Computed values

We ran one-shot HSE06 on r2SCAN+rVV10 orbitals and geometries on an unsupported (101) thin film of I41/amd anatase TiO2 with a thickness of 6 metal-atom layers (2×1 cell, bare, doped with 2 Nd for Ti and 1 O vacancy per 39 Å² cell, dopants in the outermost cation layer) (remark: the same calculation in r2SCAN+rVV10 missed its lab check) and found that its segregation energy from the film's middle (negative if favorable) is -0.219 eV per Nd.